First-principles data

According to r2SCAN meta-GGA, CaZnSnF6 (P312) has an electron mass (in the ab plane) of 0.77 m_e and an electron mass (along c) of 0.62 m_e.

At the r2SCAN meta-GGA level, orthorhombic Hf5Al (Cmmm) shows a colour CIELAB (L*) of 79, a colour CIELAB (a*) of 4, a colour CIELAB (b*) of 4 and a colour CIELAB (C*) of 5.

At the r²SCAN+U level, monoclinic YNiF5 (C2/c) shows a gap slope with pressure of 13.4 meV/GPa, a calculated gap slope with log volume of -1.33 eV, a calculated least direct gap slope with log volume of -1.40 eV, a log moment slope with log volume of 0.01 and a hydrostatic bulk modulus of 99.3 GPa.

At the r²SCAN+rVV10 level, tetragonal ZrOTe (P4/nmm) shows a bulk modulus of 56 GPa.

According to r2SCAN meta-GGA, cubic IrGaGe (F-43m) has a mean Bader charge (Ir) of -1.22 e, a mean Bader charge (Ga) of 0.74 e and a mean Bader charge (Ge) of 0.49 e.

According to r²SCAN shifted to the HSE06 gap, La3AsO3 (R-3) has a calculated onset above band gap of 0.27 eV, an onset of direct absorption at 10 per μm of 1.86 eV, a direct absorption at 589 nm of 0.89 per μm and an efficiency of an ideal solar cell 0.5 μm thick by direct absorption of 23.5 %.

At the r²SCAN+rVV10 level, monoclinic BaPtBr5 (C2/c) shows a colour CIELAB (L*) of 57, a colour CIELAB (a*) of 9, a colour CIELAB (b*) of 8 and a colour CIELAB (C*) of 13.

According to r²SCAN+rVV10, triclinic SbBO3 (P-1) has an electrons per atom (filled shells, Sb 5s) of 1.6, a band centre from the valence band top (filled shells, Sb 5s) of -6.54 eV, an electrons per atom (filled shells, Sb 5p) of 1.5, a band centre from the valence band top (filled shells, Sb 5p) of -4.46 eV, an electrons per atom (filled shells, B 2p) of 1.0 and a band centre from the valence band top (filled shells, B 2p) of -5.65 eV.

At the r2SCAN meta-GGA level, hexagonal La(CO3)F (P-62m) shows an elastic constant (C11) of 164 GPa, an elastic constant (C12) of 94.9 GPa, an elastic constant (C13) of 59.9 GPa, an elastic constant (C33) of 274 GPa and an elastic constant (C44) of 37.4 GPa.

According to r2SCAN meta-GGA, Cs2MnH6 (P63mc) has a hole mass (in the ab plane) of 7.9 m_e and a hole mass (along c) of 8.7 m_e.

According to r2SCAN meta-GGA, tetragonal BaPt2GeSi (P4/nmm) has a states at the Fermi level per eV per atom of its element (Ba 5d) of 0.47, a states at the Fermi level per eV per atom of its element (Pt 5d) of 0.30, a states at the Fermi level per eV per atom of its element (Ge 4s) of 0.048, a states at the Fermi level per eV per atom of its element (Ge 4p) of 0.46 and a states at the Fermi level per eV per atom of its element (Si 3p) of 0.54.

According to r2SCAN meta-GGA, monoclinic Cs2KCo(CN)6 (P2_1/c) has a formation energy of -0.3 eV per atom.